Computed values

formula	symmetry	method	result
CePtSn	F-43m	DFT-r2SCAN	E_hull (compound itself excluded from the hull) 69 meV per atom
Ca2PtAuAs2	P-6m2	r²SCAN+rVV10	maximum plasma frequency over all directions 4.87 eV; largest minus smallest principal plasma frequency 3.90 eV